| Compound | Space group | Functional | DMC cohesive energy [eV per atom] |
|---|---|---|---|
| Li2BeTeBr2 | R3m | diffusion Monte Carlo on cohesion (with LDA's fixed nodes) | 3.29 |
| Be₂₈Al₃C₁₄N₃ | No. 44 | diffusion Monte Carlo on cohesion (with LDA's fixed nodes) | 5.10 |
| LiSrSb | No. 62 | diffusion Monte Carlo on cohesion (with LDA's fixed nodes) | 3.12 |
| AlSeCl₇ | No. 1 | diffusion Monte Carlo on cohesion (with LDA's fixed nodes) | 2.76 |
| P₃BrCl₁₄ | No. 87 | diffusion Monte Carlo on cohesion (with LDA's fixed nodes) | 2.39 |
| Ba₂AsI | No. 166 | diffusion Monte Carlo on cohesion (with LDA's fixed nodes) | 3.80 |
| Be₁₈Al₂SiC₁₁ | No. 156 | diffusion Monte Carlo on cohesion (with LDA's fixed nodes) | 5.13 |
| Be₆As₃P | No. 206 | diffusion Monte Carlo on cohesion (with LDA's fixed nodes) | 3.37 |
| Ca₂Y₂BeN₄ | No. 139 | diffusion Monte Carlo on cohesion (with LDA's fixed nodes) | 5.29 |
| O3-NaScO₂ | No. 166 | diffusion Monte Carlo on cohesion (with LDA's fixed nodes) | 5.74 |
| Cs₃Li₃As₂ | No. 166 | diffusion Monte Carlo on cohesion (with LDA's fixed nodes) | 2.22 |
| cubic antiperovskite Mg₃SbN | - | diffusion Monte Carlo on cohesion (with LDA's fixed nodes) | 3.12 |